Simulation summary

Formula, Case, Theory, Remark, Result
CH3CH2OH* dissociating to CH3CHOH* + H* on Ir(111) at 2.5 Me-amd/nm², "1.61 nm² cell, Me-amd: N,N'-dimethylacetamidinate", r²SCAN+rVV10//rev-vdW-DF2, not checked against measurements, ΔE_rxn (species adsorbed separately) -0.16 eV
formation of ring-opened SiOCH(CH2N(CH3)2)(CH3)* from cyclo[CH(CH3)CH2N(CH3)2SiO]* on Ni(111), -, optB88-vdW//rev-vdW-DF2, not checked against measurements, ΔE_rxn (species adsorbed separately) 0.19 eV
Ge(100)-(2×1) passivated with one H per dimer atom (two per dimer), "etch step (*Ge)GeF3 + F(g) → *Ge• + GeF4(g) (F• breaking the last Ge-Ge back bond; once the site has reacted with 2 HF), periodic surface cell, 1.28 nm² in area", r²SCAN+rVV10, not checked against measurements, "overall reaction energy, separated reactants to separated products -2.57 eV"
fragmentation of surface-bound Mo(NH2)(CO)5 into surface-bound Mo(NH2)(CO)4 and CO on the (001) face of beta-Mo2N terminated by molybdenum and nitrogen, -, optB88-vdW//rev-vdW-DF2, this method puts whole depositions too far uphill; a ligand is bound by another atom than usual, ΔE_rxn (species adsorbed separately) -1.69 eV
"hydroxylated monoclinic HfO2(-111), with 2.3 terminal OH and 2.3 bridging OH per nm²", "reaction O-H* + Cu(hfac)2 → O-Cu(hfac)* + Hhfac (first ligand exchange), 1.31 nm² cell", rev-vdW-DF2//r²SCAN+rVV10, not checked against measurements, "reaction energy ΔE, separated reactants → separated products -0.08 eV; E_rxn at the most stable site found (separated products vs. separated reactants) -0.13 eV; reaction energy ΔE, separated reactants → adsorbed products (before desorption) -0.96 eV; energy needed to release the adsorbed product into the gas phase 0.88 eV"
reaction O2* → 2 O* on Al/Cu-terminated θ-CuAl2(101), -, RPBE//rev-vdW-DF2, not checked against measurements, ΔE_rxn (species adsorbed separately) -4.46 eV
Cl elimination from adsorbed SiCl2 to adsorbed SiCl on Si-terminated Mo3Si(110) already carrying 4.4 Cl/nm², slab area 1.35 × 10⁻¹⁴ cm² per cell, rev-vdW-DF2, not checked against measurements, ΔE_rxn (species adsorbed separately) -0.07 eV
the reaction SiH3OCH3* → SiH2OCH3* + H* on Si-terminated HfSi(210) (axes b < c < a), -, r²SCAN+rVV10//rev-vdW-DF2, not checked against measurements, ΔE_rxn (species adsorbed separately) -0.09 eV